Simulation summary

DFT-r2SCAN gives EuAs2O6 (space group P-31m, #162) a states at the Fermi level per eV per atom of its element (Eu 5d) of 0.002, a states at the Fermi level per eV per atom of its element (Eu 4f) of 2.18, a states at the Fermi level per eV per atom of its element (As 4s) of 0.007, a states at the Fermi level per eV per atom of its element (As 4p) of 0.001 and a states at the Fermi level per eV per atom of its element (O 2p) of 0.006. DFT-r2SCAN gives Sm2CoGe2 (space group C2/m, #12) an elastic constant (C46) of 3.2 GPa. DFT-r2SCAN predicts that WRhP2 (space group P63/mmc, #194) has a states at the Fermi level of 0.44 per eV per atom. r²SCAN+rVV10 predicts that Sr3IBr5 (space group Cmmm) has an energy above hull of 70 meV/atom, a cohesive energy of 3.92 eV/atom, a density of 3.65 g/cm³ and a formation energy with spin-orbit coupling of -2.278 eV/atom. DFT-r2SCAN predicts that CoMnS4 (space group P21/c) has an electrons per atom (filled shells, Co 3d) of 7.7, a band centre from the Fermi level (filled shells, Co 3d) of -2.32 eV, an electrons per atom (filled shells, Mn 3d) of 5.8, a band centre from the Fermi level (filled shells, Mn 3d) of -2.42 eV, an electrons per atom (filled shells, S 3p) of 4.3 and a band centre from the Fermi level (filled shells, S 3p) of -5.22 eV. DFT-r2SCAN gives La2RuIr3 (space group P63/mmc) a nearest neighbours (Ru–Ir) of 2.71 Å and a nearest neighbours (La–Ir) of 3.16 Å. DFT-r2SCAN gives TbFeSi (space group P4/nmm, #129) a states at the Fermi level of 0.77 per eV per atom. DFT-r2SCAN gives CuAgAu4 (space group C2/m, #12) a plasma frequency of 7.90 eV, a rms Fermi velocity of 12.4 ×10⁵ m/s, a resistivity times mean free path of 10.1 ×10⁻¹⁶ Ω m², a lowest plasma frequency of 7.57 eV, a highest plasma frequency of 8.41 eV and a resistivity times mean free path along best axis of 9.03 ×10⁻¹⁶ Ω m².